Within GFN1-xTB (tight binding), Ga4AsP3 [P-43m] is found to have a transverse acoustic velocity v_T in polycrystalline form of 2.919 km s⁻¹ and a Debye characteristic temperature from elastic data of 341.2 K.

Within DFT (PBEsol), I substituting for Se in a sheet of SnSeTe (25% I) is found to have a vertical height h between the lowest and highest atoms of 3.832 Å, a mean dopant-site bond length (CN = 3) of 3.129 Å and a relative change in area per atom of 4.661 %.

When Pt2Si (I4/mmm) is measured, the formation enthalpy is -213 kJ/mol (298 K). Within DFT (r2SCAN), diplatinum silicide [P-62m] (remark: doubtful: it includes the strain energy of another functional's geometry) is found to have a formation energy of -0.64 eV per atom.

Within rev-vdW-DF2, neutral antisite W on the S sublattice (W_S) in 2H-tungsten(IV) sulfide (24-atom supercell, S-rich conditions) is found to have an E_f of 9.35 eV.

Within r2SCAN+rVV10, substitutional Cr on the vanadium site (Cr_V) in divanadium hydride [C2/m] (1 out of 24) is found to have a DOS within ~0.4 eV of E_F of 0.610 states/eV per atom.

A substitutional As dopant (As_Si) (site 1 of 2) in R8 elemental silicon (1 out of 32) was studied in DFT (r2SCAN) (remark: doubtful), where its energy of substitution equals 0.46 eV.

TiSi2TaC4 [P3m1] was studied in PET-OMat-S (machine-learned potential), where its elastic stiffness c44 equals 40.04 GPa.

CaCuO2 [P4/mmm] was studied in AM05, where its DOS within ~0.4 eV of E_F equals 0.205 states/eV per atom.

Within rev-vdW-DF2, a 2D sheet of ordered Hf0.5Ti0.5NCl [P21/m] (thickness of 2 layers) is found to have an electron affinity (EA) of 5.45 eV.

Within BLYP, a neutral vacant Sr site (Va_Sr) (12-fold site) in Ba3BiGaO2Sr3 [P-4m2] (30-atom simulation cell, with respect to the elemental phases) (remark: doubtful: it includes the strain energy of another functional's geometry) is found to have an E_f of 0.13 eV.

Within PBEsol+D3, a 2D sheet of ordered In0.5Ga0.5S [R3m] (1-layer) is found to have a calculated bandgap of 2.14 eV.

Within DFT (PBE), a neutral H interstitial in rock-salt BaTe [Fm-3m] (32-atom cell) is found to have a net spin magnetic moment per cell of 1 Bohr magnetons and a largest atomic spin magnetic moment of 0.269 Bohr magnetons.

Within DFT (PBEsol), substitutional Pb on the Ga site (Pb_Ga) in CuAu-I ordered In0.5Ga0.5As (1 out of 8) (remark: doubtful) is found to have an energy of substitution of 1.31 eV.

A 2D sheet of ordered Al0.5Ga0.5Te0.5Se0.25S0.25 was studied in PBE0@PBE (remark: doubtful), where its electron affinity (EA) equals 3.46 eV.

Within DFT (LDA), a 2D sheet of AsAuP2Se7 [C2] (1-layer) (remark: doubtful) is found to have a m_h* (harmonic average over directions) of 0.608 m_0.

Within r2SCAN+D3(BJ), As substituting for Se (site 3 of 3) in TiSn2Se6 [P-3m1] (1 in 24) (remark: doubtful: the moment doesn't fit the electron count, so bands are partly filled on this k-mesh) is found to have a net spin magnetic moment per cell of 0.781 Bohr magnetons and a largest atomic spin magnetic moment of 0.220 Bohr magnetons.